formula; method; remark; result
Zr/(AlN)_13/GaN (ε = −2.4%, In in channel layer 2); PBE; planes in order from the GaN; "average potential barrier height 1.68 eV; min. buckling of a nitride atomic layer 0.61 angstrom; 2DEG depth 3.73 angstrom; subband energy separation 1.10 eV"
NbN/AlN/GaN heterostructure at −1% strain with a 6-monolayer barrier and In in plane 4 of the channel; PBE; planes in order from the GaN; "average potential barrier height 1.73 eV; min. buckling of a nitride atomic layer 0.59 angstrom; 2DEG depth 8.10 angstrom"
−2%-strained GaN heterostructure with two AlN monolayers and then four GaN/AlN monolayer pairs, a top layer of HfN and indium in plane 2 of the channel; PBEsol; planes in order from the GaN; "average potential barrier height 0.979 eV; min. buckling of a nitride atomic layer 0.59 angstrom; 2DEG depth 3.56 angstrom; subband energy separation 1.02 eV"